DFT results

a-In–Ga–Zn–O with cation ratio In:Ga:Zn = 1:3:6, O atom (bonded to 1 In, 1 Ga and 2 Zn; 2.83 Å from the defect) at interstitial H (charge -1; as H on metal; nearest metals Zn at 1.6 Å, Zn at 1.9 Å, Zn at 2.7 Å, Ga at 2.9 Å and Zn at 3.3 Å) by DFT-r2SCAN (remark: such values missed their lab check; a learned potential made the glass; usually not the lowest form at this charge; includes a lasting rearrangement of the glass) → ¹⁷O quadrupole coupling constant (C_Q) 2.53 MHz, quadrupolar asymmetry parameter η_Q 0.37
amorphous In-Ga-Zn oxide (In:Ga:Zn = 4:1:1), O atom (bonded to 2 In and 1 Zn; 2.50 Å from the defect) at interstitial H (charge +1; as a hydroxyl; nearest metals Zn at 2.3 Å, Ga at 2.5 Å, In at 2.6 Å, In at 3.4 Å and In at 3.4 Å) by HSE06 on r2SCAN geometries (remark: such values missed their lab check; a learned potential made the glass; includes a lasting rearrangement of the glass) → ¹⁷O quadrupole coupling constant (C_Q) 3.87 MHz
a-In–Ga–Zn–O with cation ratio In:Ga:Zn = 3:1:1, O atom (bonded to 4 In; 3.97 Å from the defect) at an O vacancy (charge +2; the missing O was bonded to 4 In; nearest metals In at 2.2 Å, In at 2.4 Å, In at 2.5 Å, In at 2.8 Å and Zn at 3.3 Å) by LAK on r2SCAN geometries (remark: such values missed their lab check; a learned potential made the glass; includes a lasting rearrangement of the glass) → ¹⁷O quadrupole coupling constant (C_Q) -1.82 MHz
In-Zn-O in the amorphous phase (In:Zn at. ratio 1:5), O atom (bonded to 2 In and 2 Zn; 3.69 Å from the defect) at an O vacancy (charge 0; the missing O was bonded to 4 Zn; nearest metals Zn at 1.7 Å, Zn at 1.7 Å, Zn at 1.8 Å, Zn at 2.4 Å and Zn at 3.2 Å) by LAK on r2SCAN geometries (remark: such values missed their lab check; a learned potential made the glass) → ¹⁷O quadrupole coupling constant (C_Q) 2.55 MHz
In-Ga-O in the amorphous phase (In:Ga at. ratio 1:5), O atom (bonded to 3 Ga; 3.88 Å from the defect) at an O vacancy holding one H (charge +1; as H on metal; the missing O was bonded to 4 Ga; nearest metals Ga at 1.9 Å, Ga at 2.2 Å, Ga at 2.3 Å, Ga at 2.5 Å and Ga at 3.3 Å) by LAK on r2SCAN geometries (remark: such values missed their lab check; a learned potential made the glass) → ¹⁷O quadrupole coupling constant (C_Q) 5.09 MHz
amorphous Ga₂O₃, O atom (bonded to 2 Ga; 3.52 Å from the defect) at an O vacancy (charge 0; the missing O was bonded to 3 Ga; nearest metals Ga at 2.1 Å, Ga at 2.1 Å, Ga at 2.3 Å, Ga at 3.0 Å and Ga at 3.2 Å) by DFT-r2SCAN (remark: such values missed their lab check; a learned potential made the glass) → ¹⁷O quadrupole coupling constant (C_Q) -6.00 MHz, quadrupolar asymmetry parameter η_Q 0.84
Ga-Zn-O in the amorphous phase (Ga:Zn at. ratio 5:1), O atom (bonded to 3 Ga at 1.85 to 1.89 Å), defect-free, melt-quenched sample 3 by DFT-r2SCAN (remark: such values missed their lab check; a learned potential made the glass) → ¹⁷O quadrupole coupling constant (C_Q) 6.49 MHz, quadrupolar asymmetry parameter η_Q 0.27
amorphous In-Ga oxide (In:Ga = 1:2), O atom (bonded to 3 Ga; 2.99 Å from the defect) at interstitial H (charge +1; as a hydroxyl; nearest metals Ga at 2.3 Å, In at 2.7 Å, Ga at 3.1 Å, In at 3.3 Å and Ga at 3.3 Å) by DFT-r2SCAN (remark: such values missed their lab check; a learned potential made the glass) → ¹⁷O quadrupole coupling constant (C_Q) 5.65 MHz, quadrupolar asymmetry parameter η_Q 0.55